First-principles data

According to rev-vdW-DF2, AlF on Al/Rh-terminated RhAl(110) has a zero-point energy change on adsorption of 0.05 eV, a net Bader charge on the adsorbate of 0.93 e, a work function change on adsorption (one adsorbate per 1.01 nm²) of 0.42 eV and a highest harmonic wavenumber of the adsorbate of 829 cm-1.
At the rev-vdW-DF2 level, SiO adsorbed on Ni-terminated δ-Ni2Si(100) (axes b < a < c) shows a zero-point energy change on adsorption of 0.04 eV, a net Bader charge on the adsorbate of -0.52 e, a work function change on adsorption (one adsorbate per 1.05 nm²) of 0.06 eV and a highest harmonic wavenumber of the adsorbate of 610 cm-1.
At the rev-vdW-DF2 level, Ru(CO)5 surface species on a RuAl(100) slab with aluminum termination shows a zero-point energy change on adsorption of -0.03 eV, a net Bader charge on the adsorbate of -4.09 e, a work function change on adsorption (one adsorbate per 1.61 nm²) of 0.70 eV and a highest harmonic wavenumber of the adsorbate of 2024 cm-1.
At the rev-vdW-DF2 level, the cyclic fragment cyclo[CH2CH2CH2CH2CH2] on the Si-terminated PtSi(011) slab (cell axes b < a < c) shows a zero-point energy change on adsorption of 0 eV, a net Bader charge on the adsorbate of -0.05 e, a work function change on adsorption (one adsorbate per 1.58 nm²) of -0.10 eV and a highest harmonic wavenumber of the adsorbate of 2992 cm-1.
According to rev-vdW-DF2, atomic Cl adsorbed on Si-terminated HfSi(210) (axes b < c < a) has a zero-point energy change on adsorption of 0.03 eV, a net Bader charge on the adsorbate of -0.62 e, a work function change on adsorption (one adsorbate per 1.07 nm²) of 0.51 eV and a highest harmonic wavenumber of the adsorbate of 302 cm-1.
At the rev-vdW-DF2 level, CH2CHNH2 on Al/Ni-terminated NiAl(110) shows a zero-point energy change on adsorption of 0.06 eV, a net Bader charge on the adsorbate of -0.39 e, a work function change on adsorption (one adsorbate per 0.94 nm²) of -1.16 eV and a highest harmonic wavenumber of the adsorbate of 3395 cm-1.
At the rev-vdW-DF2 level, CH3 adsorbed on Ir(211) shows a zero-point energy change on adsorption of 0.11 eV, a net Bader charge on the adsorbate of -0.15 e, a work function change on adsorption (one adsorbate per 1.09 nm²) of -0.36 eV and a highest harmonic wavenumber of the adsorbate of 3028 cm-1.
At the rev-vdW-DF2 level, I2 on Si-terminated tetragonal WSi2(112) (remark: some starts fell apart, so it may be short-lived) shows a zero-point energy change on adsorption of 0.01 eV, a net Bader charge on the adsorbate of -0.39 e, a work function change on adsorption (one adsorbate per 1.24 nm²) of 0.97 eV and a highest harmonic wavenumber of the adsorbate of 133 cm-1.
According to rev-vdW-DF2, NbBr3 surface species on a NbSi2(10-12) slab with silicon termination (remark: the surface itself rearranges) has a zero-point energy change on adsorption of 0.03 eV, a net Bader charge on the adsorbate of -0.28 e, a work function change on adsorption (one adsorbate per 1.53 nm²) of 0.26 eV and a highest harmonic wavenumber of the adsorbate of 258 cm-1.
At the rev-vdW-DF2 level, C2H2 adsorbed on Al-terminated γ-TiAl(110) shows a zero-point energy change on adsorption of 0.05 eV, a net Bader charge on the adsorbate of -2.29 e, a work function change on adsorption (one adsorbate per 1.37 nm²) of -0.24 eV and a highest harmonic wavenumber of the adsorbate of 2959 cm-1.
According to rev-vdW-DF2, adsorbed cyclo-CH2CH2CH2CH2CHCH on the (111) surface of platinum has a zero-point energy change on adsorption of 0.02 eV, a net Bader charge on the adsorbate of 0.13 e, a work function change on adsorption (one adsorbate per 1.29 nm²) of -0.81 eV and a highest harmonic wavenumber of the adsorbate of 2994 cm-1.
At the rev-vdW-DF2 level, SiI2 surface species on a Mo3Si(110) slab with silicon termination (remark: some starts fell apart, so it may be short-lived) shows a zero-point energy change on adsorption of 0.02 eV, a net Bader charge on the adsorbate of -0.41 e, a work function change on adsorption (one adsorbate per 1.35 nm²) of 0.18 eV and a highest harmonic wavenumber of the adsorbate of 290 cm-1.
At the rev-vdW-DF2 level, CH3Cl adsorbed on N-terminated ε-TaN(10-11) shows a zero-point energy change on adsorption of 0.02 eV, a net Bader charge on the adsorbate of -0.10 e, a work function change on adsorption (one adsorbate per 1.12 nm²) of -0.60 eV and a highest harmonic wavenumber of the adsorbate of 3101 cm-1.
At the rev-vdW-DF2 level, CH2CO* on Ru(0001) shows a zero-point energy change on adsorption of 0.06 eV, a net Bader charge on the adsorbate of -0.66 e, a work function change on adsorption (one adsorbate per 1.02 nm²) of -0.09 eV and a highest harmonic wavenumber of the adsorbate of 3044 cm-1.
According to rev-vdW-DF2, CH3OH on Ni/Si-terminated NiSi(111) has a zero-point energy change on adsorption of 0.05 eV, a net Bader charge on the adsorbate of -0.08 e, a work function change on adsorption (one adsorbate per 1.16 nm²) of -0.84 eV and a highest harmonic wavenumber of the adsorbate of 3304 cm-1.
At the rev-vdW-DF2 level, AlH2(MeCp) adsorbed on Al/Sc-terminated Al3Sc(111) (remark: some starts fell apart, so it may be short-lived) shows a zero-point energy change on adsorption of 0.03 eV, a net Bader charge on the adsorbate of -0.53 e, a work function change on adsorption (one adsorbate per 1.16 nm²) of -0.45 eV and a highest harmonic wavenumber of the adsorbate of 3151 cm-1.